formula	space group	system	functional	result
B2 PdIn	-	-	PBE	average volume per atom 18 Å^3/atom
Sc₂MnS₄Cl₂	I4/mmm	[110]–[001] shear strain: +0.75%	MACE-MPA-0 (machine-learned potential)	strain energy -2.167 meV/atom; shear stress 0.125 GPa